Computed values

r2SCAN+rVV10 run on NaSb (sodium antimonide) (space group P2_1/c, No. 14) finished: mean electron mass = 0.30 electron masses
PBE run on Li7NbO6 (lithium niobium oxide) (space group R3, No. 146), -2% (0001) biaxial strain finished: mean electron mass = 2.40 electron masses
PBE run on Cu2CdHfO4 (space group C2/m) finished: mean electron mass = 0.55 electron masses
LDA run on Sn3Se5S, 2D form, biaxial strain ε_∥ = -1% finished: mean electron mass = 0.32 electron masses
RPBE run on ordered Bi2Te1.5Se1.5, 2D form, biaxial strain ε_∥ = +2.25% finished: mean electron mass = 0.10 electron masses
LDA run on GaBP2 (space group R3m) finished: mean electron mass = 0.32 electron masses
RPBE run on ordered In0.5Ga0.5S0.5Te0.5 (space group Pmn2_1, No. 31), uniaxial strain ∥ [100]: +3% finished: mean electron mass = 0.24 electron masses
PBEsol run on NiMgTi2O6 (nickel magnesium titanium oxide) (space group R3, No. 146) (remark: doubtful) finished: mean electron mass = 3.29 electron masses